{"compound": "Sc3CrC4", "space_group": "Immm", "method": "r2SCAN", "DOS at the Fermi level [per eV per atom]": 0.071}
{"compound": "YSnS", "space_group": "P4/nmm", "method": "r2SCAN", "DOS at the Fermi level [per eV per atom]": 0.36}
{"compound": "intermetallic LaMgAuAl2", "space_group": "No. 44", "method": "r2SCAN", "DOS at the Fermi level [per eV per atom]": 0.49}
{"compound": "Ca3RuGa3Ge2 (calcium ruthenium gallium germanide)", "space_group": "No. 189", "method": "r2SCAN", "DOS at the Fermi level [per eV per atom]": 0.61}
{"compound": "Sr2Rh3Ir2B4", "space_group": "Fmmm", "method": "r2SCAN", "DOS at the Fermi level [per eV per atom]": 0.34}
{"compound": "DyPtSi (dysprosium platinum silicide)", "space_group": "No. 62", "method": "r2SCAN", "DOS at the Fermi level [per eV per atom]": 0.41}
{"compound": "intermetallic Ba2PdZn5", "space_group": "No. 63", "method": "r2SCAN", "DOS at the Fermi level [per eV per atom]": 0.41}
{"compound": "intermetallic MnCoRh4Ga2", "space_group": "No. 123", "method": "r2SCAN", "DOS at the Fermi level [per eV per atom]": 0.26}
{"compound": "intermetallic VMoAl", "space_group": "No. 63", "method": "r2SCAN", "DOS at the Fermi level [per eV per atom]": 0.43}
{"compound": "BaRu2B2 (barium ruthenium boride)", "space_group": "No. 139", "method": "r2SCAN", "DOS at the Fermi level [per eV per atom]": 0.48}
{"compound": "Ba2Pt4AgAs3", "space_group": "P-4m2", "method": "r2SCAN", "DOS at the Fermi level [per eV per atom]": 0.44}
{"compound": "intermetallic La8PtZn2", "space_group": "No. 12", "method": "r2SCAN", "DOS at the Fermi level [per eV per atom]": 0.96}
{"compound": "intermetallic CaLaCuAl", "space_group": "No. 216", "method": "r2SCAN", "DOS at the Fermi level [per eV per atom]": 0.75}
{"compound": "intermetallic InBi2", "space_group": "No. 11", "method": "r2SCAN+rVV10", "DOS at the Fermi level [per eV per atom]": 0.33}
{"compound": "intermetallic YAu11In", "space_group": "No. 12", "method": "r2SCAN", "DOS at the Fermi level [per eV per atom]": 0.32}
{"compound": "UScPo3", "space_group": "No. 63", "method": "r2SCAN+rVV10", "DOS at the Fermi level [per eV per atom]": 0.098}